First-principles data

Compound	Theory	Remark	Result
substitutional Hf at the Al site 2.5 Å below the Al/Sc-terminated Al3Sc(111) surface	rev-vdW-DF2	-	z(Hf) − z(top atoms of clean surface) -2.41 Å; off-centre displacement of the hafnium atom 0.10 Å; distance from the hafnium atom to its nearest aluminum neighbor 2.87 Å; distance from the hafnium atom to its nearest scandium neighbor 2.95 Å; net Bader charge of Hf 0.28 e; largest host-lattice atomic displacement u_max 0.20 Å
Hf in place of one Mo atom in the top plane of the Mo(110) surface	rev-vdW-DF2	-	z(Hf) − z(top atoms of clean surface) 0.26 Å; off-centre displacement of the hafnium atom 0.26 Å; distance from the hafnium atom to its nearest molybdenum neighbor 2.82 Å; net Bader charge of Hf 0.90 e; largest host-lattice atomic displacement u_max 0.09 Å
single Hf dopant replacing a host atom 2.2 Å under the Ti(0001) surface	rev-vdW-DF2	magnetic, but relaxed without spin	z(Hf) − z(top atoms of clean surface) -2.10 Å; off-centre displacement of the hafnium atom 0.07 Å; distance from the hafnium atom to its nearest titanium neighbor 2.82 Å; net Bader charge of Hf -0.55 e; largest host-lattice atomic displacement u_max 0.14 Å
Hf in place of one Mo atom 1.7 Å below the Si-terminated hexagonal MoSi2(10-11) surface	rev-vdW-DF2	-	z(Hf) − z(top atoms of clean surface) -1.38 Å; off-centre displacement of the hafnium atom 0.29 Å; distance from the hafnium atom to its nearest silicon neighbor 2.64 Å; distance from the hafnium atom to its nearest molybdenum neighbor 3.18 Å; net Bader charge of Hf 1.26 e; largest host-lattice atomic displacement u_max 0.26 Å